{"formula": "the gas-phase reaction ZnMe(OMe) → Zn(OMe) + Me", "xc": "PBE0-D3(BJ)", "Zn-C bond length to the leaving ligand in the reactant [Å]": 1.904, "total Wiberg-Mayer bond order to the leaving ligand": 0.68, "relaxed stretching force constant of the bond being broken [N/m]": 245, "total Bader charge of the departing ligand in the reactant complex [e]": -0.33, "ΔE_elec for dissociation into unrelaxed fragments [kJ/mol]": 354}